First-principles data

Crystal & Space group & System & Functional & Theoretical band gap [eV] & measured \\
\hline
triclinic AlCu & #2 & -1% [001] uniaxial strain & LDA & 0.00 & unstrained AlCu (body-centered orthorhombic): band gap 0 eV (metallic, no gap) \\